DFT results

1. orthorhombic Cu3Pb intermetallic (Pmmn): PET-OMat-S (machine-learned potential) lowest optical phonon frequency at Γ (imaginary shown as negative) 48.03 cm^-1
2. monoclinic copper zirconium telluride Cu2ZrTe3 (P2_1/m): vdW-DF3-opt2 volume per atom 25.3 Å³ per atom
3. tetragonal ordered GaP0.875Sb0.125 (I-42m), ε_biax = +1.6% in the (001) plane: TPSS conduction-band effective mass 0.14 m_e
4. Ir3Au (R-3m): PBEsol density of states N(E) averaged over approximately E_F ± 0.2 eV 0.919 states/eV per atom, average electron speed at the Fermi level 5.237 10⁵ m/s, ΔE relative to I4/mmm -161.2 meV per atom